First-principles data

Formula & System & Theory & Result \\
\hline
Ni(iPr-dad)2 adsorbed on Si-terminated NiSi2(111) & iPr-dad: 1,4-diisopropyl-1,4-diazabutadiene & rev-vdW-DF2 & ΔZPVE on adsorption 0.01 eV; net charge of the adsorbed species by Bader analysis 0.05 e; ΔWF on adsorption, 1.54 nm² per adsorbate -1.25 eV; highest harmonic vibrational frequency of the adsorbate 3088 cm^-1 \\
AlCl_ads on rhodium (211) & - & rev-vdW-DF2 & ΔZPVE on adsorption 0.04 eV; net charge of the adsorbed species by Bader analysis 1.13 e; ΔWF on adsorption, 1.07 nm² per adsorbate 0.42 eV; highest harmonic vibrational frequency of the adsorbate 519 cm^-1 \\